[r²SCAN] RbLiTiO₃ (Cmcm): formation energy = -2.7 eV/atom
[r2SCAN+rVV10] La₂TeI₂ (P-3m1): net magnetic moment = 0.0 μB/atom